Computed values

| crystal | symmetry | theory | remark | result |
|---|---|---|---|---|
| Al9 Mo2 W1 | Fmmm, orthorhombic | DFT-r2SCAN | - | theoretical density 5.729 g/cm^3; average nearest-neighbour interatomic distance 2.629 angstrom; a 5.325 angstrom; b-axis lattice constant 8.294 angstrom; lattice parameter c 16.24 angstrom; mean bond length between the W site and its 12 nearest neighbours 2.785 angstrom |
| TaPd3 | P63/mmc | DFT-r2SCAN | - | theoretical density 13.65 g/cm^3; average nearest-neighbour interatomic distance 2.733 angstrom; a 5.503 angstrom; lattice parameter c 4.641 angstrom; mean bond length between the Pd site and its 12 nearest neighbours 2.783 angstrom |
| B2 Fe1 O6 Sc1 | R-3, rhombohedral | DFT-HSE06 | not the ground state | theoretical density 3.821 g/cm^3; average nearest-neighbour interatomic distance 1.515 angstrom; a 4.687 angstrom; lattice parameter c 14.97 angstrom; mean bond length between the Sc site and its 6 nearest neighbours 2.128 angstrom |
| CuAgCdSnSSe3 | P1 | DFT-r2SCAN | - | theoretical density 5.512 g/cm^3; average nearest-neighbour interatomic distance 2.418 angstrom; a 5.901 angstrom; b-axis lattice constant 5.926 angstrom; lattice parameter c 7.112 angstrom; mean separation ⟨d⟩ between silver and its 4 closest neighbors 2.620 angstrom |